DFT results

adsorbate-free Mo (110) facet, C atom (bonded to H and 2 C, and to 3 Mo of the surface) of intact adsorbed HfCp2Me2, coverage 0.89 × 10¹⁴ cm⁻² by PBEsol ΔSCF on r²SCAN+rVV10 geometries (remark: not checked against measurements; partly dissociated, with a bond stretched by over 18%; at best metastable, as a reacted form is lower) => core-level C 1s binding-energy shift (relative to C bonded to H, 2 C and Hf in gaseous HfCp2Me2, after adding the adsorbate-free surface's work function) -0.48 eV
α-cristobalite SiO2(101) with 4.9 single silanols per nm², C atom (in C7H9MgO3; bonded to H, O and 2 C) of the adsorbed product of the step O-Mg(EtCp)* + O3 → O-Mg(EtCpO3)* (earlier: Mg(EtCp)2 binds at O-H and loses EtCp as EtCpH), coverage 0.61 per nm² by PBEsol ΔSCF on r²SCAN+rVV10 geometries (remark: not checked against measurements; the product may have lower forms) => core-level C 1s binding-energy shift (relative to C bonded to H, 2 C and Mg in gaseous Mg(EtCp)2, C-C 1.42 Å, C-Mg 2.32 Å) 1.51 eV